Calculated properties

* Ta₂Co₃Ni(10-17) surface [R-3m]: r2SCAN E_vac − EF 4.2 eV
* ZrFe4Si2 [Pnnm], (010) surface: r2SCAN E_vac − EF 3.8 eV
* Ta₃BC₂(001) surface [Pmmn]: r2SCAN E_vac − EF 3.4 eV
* Mo₂Re₂H₃(10-12) surface [P-3m1]: r2SCAN E_vac − EF 4.5 eV
* ScFe2 [Fd-3m], (111) surface: r2SCAN E_vac − EF 3.1 eV
* YTi4Mn2 [I4/mmm], (101) surface: r2SCAN E_vac − EF 3.6 eV
* HfTi₄N(111) surface [C2/c]: r2SCAN E_vac − EF 3.8 eV
* ScNi4Si2 [P42/mnm], (301) surface, no spin: r2SCAN E_vac − EF 4.4 eV
* Ca₆CoPd₈Si₃(130) surface [C2/m], no spin: PBEsol E_vac − EF 2.8 eV
* BiInS₂(11-1) surface [P2₁/m]: r²SCAN+rVV10 E_vac − EF 4.5 eV
* Ca₂La₇Ni₃N₉(010) surface [C2/m]: r2SCAN E_vac − EF 2.4 eV
* HfFe₂Si₂(110) surface [Pbcm]: r2SCAN E_vac − EF 4.7 eV